Crystal & Space group & System & Method & Result & observed \\
\hline
ThCr2Si2-type As₂BaPd₂(102) & - & - & r2SCAN & work function 3.82 eV & - \\
Pd(NO3)2 & P21/c & - & HSE06 & calculated direct band gap 3.54 eV & - \\
actinium nickel germanide AcNiGe₂ & Pmmn, #59 & - & r2SCAN & formation energy per atom -0.70 eV atom⁻¹ & - \\
Al₂Cu₂S₃Se & Pm, #6 & - & r²SCAN+rVV10 & calculated band-gap energy 1.71 eV & - \\
rock-salt ClLi & Fm3̄m, #225 & - & r2SCAN & r2SCAN electronic dielectric constant 2.82 & electronic permittivity 2.75 \\
NaVO3·H2O & Pna21 & - & an optimally tuned hybrid & calculated band-gap energy 5.64 eV & - \\
YPd₄Al₈ intermetallic & I4/mmm, #139 & Hᵢ & r2SCAN & H–host binding energy for a single guest atom -0.27 eV; excess volume of the cell with one added H atom over the pristine cell 1.8 Å3; change in total magnetization of the cell upon insertion of one H atom 0.00 Bohr magnetons & - \\
AcB₂C₂Th & C2/m, #12 & - & r2SCAN & formation energy per atom -0.44 eV atom⁻¹ & - \\